DFT results

- BaSrCrO₄ (barium strontium chromium oxide) [P2₁/m], (010) slab, 5.8 Å film: HISS largest atomic spin magnetic moment 1.627 μB
- magnesium hafnate [R-3], neutral Hf self-interstitial (Hfᵢ), 40-atom cell: r2SCAN meta-GGA (remark: doubtful: differences from other cells or methods may come from unequal k-meshes, smearings or other settings) largest atomic spin magnetic moment 0.485 μB
- OsRuBa₆N₆O [R3]: r2SCAN meta-GGA largest atomic spin magnetic moment 0.741 μB, energy of mixing ΔE_mix (reference states: Ba₆Os₂N₆O and Ba₆Ru₂N₆O, both in space group R-3) -3.370 meV atom⁻¹
- MgY₂CoO₆ (magnesium yttrium cobalt oxide) [R-3], (11-20) slab, 5.4 Å film: HSE06 hybrid DFT largest atomic spin magnetic moment 2.313 μB
- EuHCl [P4/nmm]: B3PW91 largest atomic spin magnetic moment 6.703 μB
- NiC4N2H8O4 [C2/m], sheet, 1 layer: r²SCAN+rVV10 largest atomic spin magnetic moment 1.672 μB
- CaTiF₅ (calcium titanium fluoride) [C2/c]: LDA+U largest atomic spin magnetic moment 0.922 μB
- MgV4O8 [Pm]: HSE06 hybrid DFT largest atomic spin magnetic moment 1.559 μB
- caesium hexachlororuthenate(IV) [Fm-3m]: r2SCAN meta-GGA largest atomic spin magnetic moment 1.418 μB
- LiTiSi2O6 [C2/c], (001) surface, 7.4 Å film: r²SCAN+D3(BJ) largest atomic spin magnetic moment 0.492 μB
- CuGdOSe(100) slab [P4/nmm], 3.9 Å film: r2SCAN meta-GGA largest atomic spin magnetic moment 6.755 μB
- CsRbY₂Se₄ (cesium rubidium yttrium selenide) [P-6m2], neutral vacant Y site (VY), 32-atom cell: DFT-LDA largest atomic spin magnetic moment 0.483 μB